a single Pb atom adsorbed on Rh(110) was studied in DFT (PBEsol), where its energy change on exchange with a surface atom equals 0.738 eV.

a single Ni atom adsorbed on Ta(100) was studied in r2SCAN+rVV10, where its energy change on exchange with a surface atom equals 1.422 eV.

Within r2SCAN+rVV10, a single W adatom on Cu(111) with 0.25 ML Mg substituted into the top layer (remark: functionals disagree on its spin; the added element's arrangement is assumed) is found to have an energy change on exchange with a surface atom of -1.547 eV.

Within r2SCAN+rVV10, a single Os atom adsorbed on Pt(100) (remark: the adatom is metastable, as it's lower once it enters or rearranges the surface) is found to have an energy change on exchange with a surface atom of -0.380 eV.